Simulation summary

## tungsten diselenide (WSe2), two-dimensional (2D) nanosheet, 2L, parallel orientation, Se eclipsing Se
rev-vdW-DF2 results
electron affinity χ: 3.84 eV

## indium monosulfide (InS), two-dimensional (2D) nanosheet
HSE03 results
electron affinity χ: 4.21 eV

## WSeTe, two-dimensional (2D) nanosheet, 180°-twisted bilayer, Te-on-Se stacking
rev-vdW-DF2 results
remark: doubtful
electron affinity χ: 4.68 eV

## bismuth telluride (Bi2Te3), two-dimensional (2D) nanosheet, 2L, θ = 180°, Te aligned over a deeper Te atom
DFT (LDA) results
remark: doubtful
electron affinity χ: 4.61 eV

## WSSe, two-dimensional (2D) nanosheet, bilayer, parallel stacking, Se above a hollow site
DFT-r2SCAN results
remark: doubtful
electron affinity χ: 4.56 eV

## germanium carbide (GeC), two-dimensional (2D) nanosheet, 2L, parallel orientation, C eclipsing C
DFT-PBE results
electron affinity χ: 3.22 eV

## Sb2Se2Te, sheet, two layers, parallel, Se over Se
PBE+D3(BJ) results
remark: doubtful
electron affinity χ: 4.21 eV

## InGaSeTe, sheet
optB88-vdW results
remark: doubtful
electron affinity χ: 4.50 eV

## WSTe, two-dimensional (2D) nanosheet
PBE+D3(BJ) results
remark: doubtful
electron affinity χ: 3.01 eV

## gallium telluride (GaTe), two-dimensional (2D) nanosheet
DFT (LDA) results
electron affinity χ: 4.11 eV

## Bi2Se2Te, sheet, two layers, parallel, Se over Te
DFT (LDA) results
electron affinity χ: 5.09 eV

## InGaSSe, two-dimensional (2D) nanosheet, 180°-twisted bilayer, Se-on-Ga stacking
PBE+D3(BJ) results
electron affinity χ: 4.67 eV

## ZrSSe, two-dimensional (2D) nanosheet, 180°-twisted bilayer, S-on-Se stacking
HSE06@PBE results
remark: doubtful
electron affinity χ: 4.95 eV

## SnS2, sheet, two layers, turned 180°, S over S
HSE06@PBE results
electron affinity χ: 5.06 eV

## indium monoselenide (InSe), two-dimensional (2D) nanosheet, 180°-twisted bilayer, Se-on-In stacking
DFT (LDA) results
electron affinity χ: 4.70 eV

## tungsten ditelluride (WTe2), two-dimensional (2D) nanosheet, two monolayers stacked with a 180° twist, tellurium over hollow sites
r²SCAN+rVV10 results
electron affinity χ: 3.74 eV

## HfSSe, two-dimensional (2D) nanosheet, parallel bilayer, S-on-Hf stacking
DFT-PBEsol results
remark: doubtful
electron affinity χ: 5.31 eV

## LaLuGeI2, two-dimensional (2D) nanosheet, parallel bilayer, I-on-Lu stacking
PBE+D3(BJ) results
remark: doubtful
electron affinity χ: 4.28 eV

## Bi2SSe2, sheet
PBE+D4 results
electron affinity χ: 4.98 eV

## molybdenum ditelluride (MoTe2), two-dimensional (2D) nanosheet, 180°-twisted bilayer, Te-on-Mo stacking
r²SCAN+rVV10 results
electron affinity χ: 3.92 eV

## gallium selenide (GaSe), two-dimensional (2D) nanosheet, 2L, parallel orientation, Se eclipsing Se
PBE+D3(BJ) results
electron affinity χ: 3.90 eV

## BiSbTe3, two-dimensional (2D) nanosheet, bilayer, 0° twist, Te over deeper-lying Te
PBE+D3(BJ) results
remark: doubtful
electron affinity χ: 4.40 eV

## Zn2AsBr, two-dimensional (2D) nanosheet
HSEsol results
electron affinity χ: 3.83 eV

## Si3H, two-dimensional (2D) nanosheet, two monolayers stacked with a 180° twist, hydrogen over hollow sites
rev-vdW-DF2 results
electron affinity χ: 3.94 eV